Calculated properties

transition-state theory on optB88-vdW//r²SCAN+rVV10 predicts that isopropoxodimethylaluminium adsorbed on a full inhibitor layer of aniline (bound by aniline → C6H6N* + ½ H2; 2.0 per nm²), less one molecule per cell, on bare (110) face of tungsten (1.48 nm² cell, gas at 10 Pa) (remark: not checked against measurements; with estimated vibrations) has a log10 of the equilibrium fractional coverage of the molecular (non-dissociated) precursor state at 250 °C, ignoring its reactions of 0.0.

transition-state theory on r²SCAN+rVV10 predicts that HfCl4 adsorbed on a-SiO2 (4.1 OH/nm²) (1.45 nm² cell, gas at 10 Pa) (remark: not checked against measurements; one patch of a glass that a learned potential made; the slab has a lower form) has a log10 of the equilibrium fractional coverage of the molecular (non-dissociated) precursor state at 250 °C, ignoring its reactions of -1.6.

transition-state theory on HSE06-D3(BJ)//r²SCAN+rVV10 gives isopropoxodimethylaluminium adsorbed on a-HfO2 (6.7 OH/nm²) (1.19 nm² cell, gas at 10 Pa) (remark: not checked against measurements; includes a rearrangement of the surface; one patch of a glass that a learned potential made) a log10 of the equilibrium fractional coverage of the molecular (non-dissociated) precursor state at 250 °C, ignoring its reactions of 0.0.

transition-state theory on ωB97M-V//r²SCAN+rVV10 gives HfCl4 adsorbed on a full inhibitor layer of (dimethylamino)trimethylsilane (bound by SiMe3(NMe2) + H* → SiC3H9* + C2H7N; 2.0 per nm²) on β-Si3N4(0001) with 6.0 × 10¹⁴ cm⁻² OH and 6.0 × 10¹⁴ cm⁻² NH (1.50 nm² cell, gas at 10 Pa) (remark: not checked against measurements; the slab has a lower form; with estimated vibrations) a log10 of the equilibrium fractional coverage of the molecular (non-dissociated) precursor state at 250 °C, ignoring its reactions of -9.6.

transition-state theory on optB88-vdW//r²SCAN+rVV10 gives Hf(NO3)4 adsorbed on a full inhibitor layer of (dimethylamino)trimethylsilane (bound by SiMe3(NMe2) → SiC5H14N* + ½ H2; 1.9 per nm²), less one molecule per cell, on bare Ru(0001) (1.57 nm² cell, gas at 10 Pa) (remark: not checked against measurements; with estimated vibrations) a log10 of the equilibrium fractional coverage of the molecular (non-dissociated) precursor state at 250 °C, ignoring its reactions of 0.0.

transition-state theory on ωB97M-V//r²SCAN+rVV10 predicts that diethyl disulfide adsorbed on a-Al2O3 (7.2 OH/nm²) (1.11 nm² cell, gas at 10 Pa) (remark: not checked against measurements; one patch of a glass that a learned potential made; the slab has a lower form) has a log10 of the equilibrium fractional coverage of the molecular (non-dissociated) precursor state at 250 °C, ignoring its reactions of -3.1.